Calculated properties

Task: estimate the LAK with a full core hole on r²SCAN geometries result for an O atom (neighbours Ga at 1.85 Å (which has 4 O), In at 2.10 Å (5 O), In at 2.14 Å (5 O)) in amorphous InGaZnO4 (a-InGaZnO4) (defect-free, melt-quenched sample 4, broadened by 1 eV, energy scale aligned to the experimental peak of ZnO) (remark: not checked against measurements; a learned potential made the glass).
Answer: σ_peak of the O K-edge absorption (single peak) 0.98 Mb